Simulation summary

Task: estimate the MEAM (force field) result for tetragonal iron palladium [I4_1/amd] (+0.5% equibiaxial strain in (001)) (remark: without LO-TO splitting).
Answer: highest-frequency Γ mode without LO–TO splitting 206 1/cm

Task: estimate the r2SCAN+D3(BJ) result for monoclinic K3Na3H4F2 [Cm].
Answer: electron effective mass m* 0.64 m0

Q: What does r2SCAN+SOC give for TaPt3 [Pm-3m]?
A: The density of states N(E) averaged over approximately E_F ± 0.2 eV is 1.123 states/eV per atom.

Q: What does SevenNet-0 (machine-learned potential) give for rhombohedral Sn2AsTe [R-3m]?
A: The incompressibility is 39 GPa.